crystal; system; theory; remark; result
Mo at the Σ11 (113)[1-10] symmetric tilt grain boundary in fcc Ir; substituted for Ir, areal solute concentration 2.72 atoms/nm²; PBEsol + spin-orbit coupling + Landauer transport; "the same calculation in r2SCAN missed its lab check on pure metals' clean boundaries; the solute hardly binds there; the solute's site lies off the boundary plane; may not be converged"; "RA_doped − RA_clean 0.117 fΩ m²; RA product 0.445 fΩ m²; mean electron reflectivity 46.3 %; Landauer G/A 1.041 ×10¹⁵ S/m²"
O interstitial at the asymmetric 22° (10 -9 -1 7)/(5 -11 6 7) grain boundary in hcp Ru; 136 sites prescreened with a machine-learned potential, this one at rank 70 from the most stable, 0.84 solute atoms per square nanometre; PBEsol + Landauer transport; the same calculation in r2SCAN missed its lab check on pure metals' clean boundaries; "RA_doped − RA_clean 0.066 fΩ m²; RA product 0.733 fΩ m²; mean reflection coefficient for electrons arriving from the (10 -9 -1 7) grain 53.1 %; mean reflection coefficient for electrons arriving from the (5 -11 6 7) grain 54.2 %; Landauer G/A 0.7321 ×10¹⁵ S/m²"
C in bcc Mo (at the Σ7 (321)[-111] STGB); interstitial occupancy, solute areal density of 5.38×10¹⁴ cm⁻²; LAK + Landauer transport; "the same calculation in r2SCAN missed its lab check on pure metals' clean boundaries; the solute changed the boundary's structure; may not be converged"; "RA_doped − RA_clean 0.195 fΩ m²; RA product 0.997 fΩ m²; mean electron reflectivity 53.4 %; Landauer G/A 0.5352 ×10¹⁵ S/m²"
interstitial C at the Σ9 (221)[1-10] symmetric tilt grain boundary in fluorite CoSi2; boundary loaded with 0.79 solute atoms per nm²; LAK + Landauer transport; "the same calculation in r2SCAN missed its lab check on pure metals' clean boundaries; may not be converged"; "RA_doped − RA_clean -0.17 fΩ m²; RA product 1.89 fΩ m²; mean electron reflectivity 60.3 %; Landauer G/A 0.3198 ×10¹⁵ S/m²"
C at the Σ13 (510)[001] symmetric tilt grain boundary in fcc Cu; interstitial, 3.07 solute atoms per nm²; r²SCAN + Landauer transport; "this method missed its lab check on pure metals' clean boundaries; may not be converged"; "RA_doped − RA_clean 0.311 fΩ m²; RA product 0.424 fΩ m²; mean electron reflectivity 32.4 %; Landauer G/A 0.7642 ×10¹⁵ S/m²"
sulfur incorporated on aluminum sites at the Σ9 symmetric tilt GB (plane (221), rotation axis [1-10]) in CsCl-type RuAl; boundary loaded with 1.25 solute atoms per nm²; LAK + Landauer transport; "the same calculation in r2SCAN missed its lab check on pure metals' clean boundaries; may not be converged"; "RA_doped − RA_clean 0.042 fΩ m²; RA product 0.943 fΩ m²; mean electron reflectivity 56.5 %; Landauer G/A 0.5990 ×10¹⁵ S/m²"
O at the asymmetric 60° grain boundary (-9 3 4)/(-5 -1 20) in C11b MoSi2; lowest-energy decoration found, 3.32 solute atoms per nm²; r²SCAN + Landauer transport; "this method missed its lab check on pure metals' clean boundaries; the solute changed the boundary's structure; a lower structure may exist; sensitive to the cell, as the crystal has few channels"; "RA_doped − RA_clean 7.2 fΩ m²; RA product 28.2 fΩ m²; mean reflection coefficient for electrons arriving from the (-9 3 4) grain 76.4 %; mean reflection coefficient for electrons arriving from the (-5 -1 20) grain 80.0 %; Landauer G/A 0.02769 ×10¹⁵ S/m²"
W occupying Ti sites at the (011) twin plane in C54 TiSi2; solute loading 3.53 atoms nm⁻², a the shortest axis, c the longest; PBEsol + Landauer transport; "the same calculation in r2SCAN missed its lab check on pure metals' clean boundaries; the solute hardly binds there; the solute's site lies off the boundary plane; may not be converged"; "RA_doped − RA_clean 0.567 fΩ m²; RA product 1.35 fΩ m²; mean electron reflectivity 45.2 %; Landauer G/A 0.3348 ×10¹⁵ S/m²"
chlorine replacing aluminum at a Σ5 (310)[001] symmetrical tilt boundary in CsCl-structured NiAl; boundary loaded with 1.29 solute atoms per nm²; r²SCAN + Landauer transport; "this method missed its lab check on pure metals' clean boundaries; may not be converged"; "RA_doped − RA_clean 0.188 fΩ m²; RA product 0.763 fΩ m²; mean electron reflectivity 43.3 %; Landauer G/A 0.5676 ×10¹⁵ S/m²"
fcc Rh Σ5 (210)[001] symmetric tilt grain boundary with O segregant; interstitial occupancy, solute areal density of 3.1×10¹⁴ cm⁻²; r²SCAN + Landauer transport; "this method missed its lab check on pure metals' clean boundaries; may not be converged"; "RA_doped − RA_clean 0.111 fΩ m²; RA product 0.420 fΩ m²; mean electron reflectivity 49.7 %; Landauer G/A 1.183 ×10¹⁵ S/m²"
sulfur at the asymmetric Σ75 (3 -4 0)/(2 -11 10) grain boundary with 52.2° misorientation in body-centered cubic tungsten; lowest-energy decoration found, 2.66 solute atoms per nm²; LAK + Landauer transport; the same calculation in r2SCAN missed its lab check on pure metals' clean boundaries; "RA_doped − RA_clean 0.1 fΩ m²; RA product 2.11 fΩ m²; mean reflection coefficient for electrons arriving from the (3 -4 0) grain 60.0 %; mean reflection coefficient for electrons arriving from the (2 -11 10) grain 59.8 %; Landauer G/A 0.2841 ×10¹⁵ S/m²"